* ZnVB [#63]: r²SCAN ΔE_f -0.4 eV per atom
* ScGa3O6 [Pna21]: r²SCAN ΔE_f -2.5 eV per atom
* TlGeSbO6 [P312]: r²SCAN ΔE_f -1.4 eV per atom
* Bi₃NaO₄Cl₂ [#38]: r²SCAN+rVV10 ΔE_f -1.6 eV per atom
* Sr4Cu3Hg [P-6m2]: r²SCAN ΔE_f -0.1 eV per atom
* MgP₂O₆ [#96]: r²SCAN ΔE_f -2.5 eV per atom
* YRbS₂ [#166]: r²SCAN+rVV10 ΔE_f -2.2 eV per atom
* KNaI₂O₆ [#14]: r²SCAN ΔE_f -1.0 eV per atom
* CoTaGe [#62]: r²SCAN ΔE_f -0.4 eV per atom
* Y₂SbO₂ [#164]: r²SCAN+rVV10 ΔE_f -2.9 eV per atom
* SrLuTcH6 [F-43m]: r²SCAN ΔE_f -0.6 eV per atom
* CdNO₃Cl [#7]: r²SCAN+rVV10 ΔE_f -0.8 eV per atom
* antiperovskite InSc₃N [#221]: r²SCAN ΔE_f -1.3 eV per atom
* PrPt6B2 [P6/mmm]: r²SCAN+rVV10 ΔE_f -0.7 eV per atom
* HgBa₂Br₆ [#225]: r²SCAN ΔE_f -1.7 eV per atom
* PdTl₆O₃ [#162]: HSE ΔE_f -0.4 eV per atom